Simulation summary

Calculations on I substituting for Te in cesium sodium lithium telluride (Cs₂NaLiTe₂) in P-4m2 (on 1 of 8 sublattice sites) with PBEsol yield an energy of substitution of 0.72 eV.